Calculated properties

## 27R-SiC, -1% uniaxial strain along [0001]
PBEsol results
static relative permittivity: 11
experiment: unstrained SiC (cubic): static permittivity 9.72 (298 K, from infrared)

## Ra2ZnF6 in P-3m1, trigonal
HSE06 results
computed smallest valence-to-conduction band gap at the same k-point: 7.649 eV